First-principles data

cubic CaSiO₃ perovskite (Pm3̄m), -2.25% biaxial strain parallel to (001) by PBEsol => calculated band gap 4.30 eV
Sc₂Si₃Ge (Pm) by HSE06 => calculated band gap 0.00 eV
AlGaAs₂ (P4̄m2) by PBEsol => calculated band gap 1.07 eV
Ti₅HfSi₄ (P4/m) by PBEsol => calculated band gap 0.00 eV
Cu₃WTi₄ (P4/mmm), -3% biaxial strain parallel to (100) by PBEsol+DMFT => calculated band gap 0.00 eV
Al₃Cu₄Ti (P4/mmm) by mBEEF => calculated band gap 0.00 eV
Zn₃Pt₅ (Pbam) by HSE06 => calculated band gap 0.00 eV
PbLiRbF₆ (P312) by GW (G₀W₀@PBEsol) => calculated band gap 7.25 eV
C6H8Cl2N2Pd (P2/c), +2% biaxial strain in the (010) plane, other dimensions held by B3LYP => calculated band gap 3.36 eV
GaSiO₃ (P3̄1m), sheared by +2.25% between the [11̄00] and [0001] axes by BLYP => calculated band gap 3.10 eV
SrInGaO4 (Imma), on the lattice of BaInGaO4 by GW (G₀W₀@HSE06) => calculated band gap 3.52 eV
Ca₂Sr₂SiGe (Imma) by PBE0 => calculated band gap 1.49 eV
HfPtSe4 (P1), Cm order with 67% unlike pairs by rev-vdW-DF2 => calculated band gap 0.38 eV
YPd5Al4 (P4/mmm) by HISS => calculated band gap 0.00 eV
CdPb₄Te₅ (P6̄m2) by HSEsol => calculated band gap 0.37 eV
WNbCN (P3m1), at a pressure of 12 GPa by WC => calculated band gap 0.00 eV
TaSn₂Sc₃Ca₃O₁₄ (P321) by SCAN+rVV10 => calculated band gap 3.50 eV
Zn₄CdMgO₆ (P3), -3% biaxial strain parallel to (0001) by vdW-DF-C09 => calculated band gap 0.92 eV
Co₂LiIO₆ (R3), +0.75% biaxial strain parallel to (101̄0) by HSE06 (remark: doubtful: the k-points may have missed a band edge, or a crossing of bands) => calculated band gap 2.06 eV
Ni₂Co₃CuTa₂ (Cmmm) by HSE12s => calculated band gap 0.00 eV
GaTi₃C (Pm3̄m), +1.5% biaxial strain parallel to (001) by HSEsol+SOC => calculated band gap 0.00 eV
FeMnSi₂ (Fm3̄m) by HSE06 => calculated band gap 0.00 eV
C₁₀H₆Te₂ (P1̄), (001) in-plane biaxial strain of -3.6%, no out-of-plane cell relaxation by r2SCAN+D4+SOC => calculated band gap 2.06 eV
Fe₂WCSn (P4/mmm), -1% biaxial strain parallel to (001) by HSE06 => calculated band gap 0.00 eV